DFT results

tetragonal LaAuGa5 in P4/mmm, neutral La on the Ga site (12-fold site), 28-atom cell | WC | electronic DOS in a window of about ±0.4 eV centered on the Fermi energy 0.400 states/eV per atom
cubic perovskite BaMoO3 in Pm-3m, Br substituting for O, 1 in 24 | MS1 | electronic DOS in a window of about ±0.4 eV centered on the Fermi energy 0.409 states/eV per atom
tetragonal Rh3Al in P4/mbm, neutral Al on the Rh site (12-fold site), 32-atom cell | HSE06 hybrid DFT | electronic DOS in a window of about ±0.4 eV centered on the Fermi energy 0.504 states/eV per atom
tetragonal Fe6CoGe in P4/mmm, Ir incorporated on the Co sublattice, 1 in 4 | OFR2 | electronic DOS in a window of about ±0.4 eV centered on the Fermi energy 0.738 states/eV per atom | spin polarisation of the electronic states near the Fermi level -32.26 % | total magnetic moment per cell 64.5 Bohr magnetons | largest atomic spin magnetic moment 2.582 Bohr magnetons